compound & space group & case & functional & mean outward shift of the defect site's first shell of neighbours [Å] & largest shift of a host atom [Å] \\
\hline
WMo3S3Se5 & Cm & neutral S-on-Mo antisite (next to 2 S and 4 Se), 24-atom cell & r²SCAN+D3(BJ) & 0.038 & 0.189 \\